Calculated properties

Formula; Space group; Functional; Static dielectric constant
F4LaLu3Se4; No. 44; PBEsol; 23.6
BeSTeZn; No. 6; r2SCAN; 9.4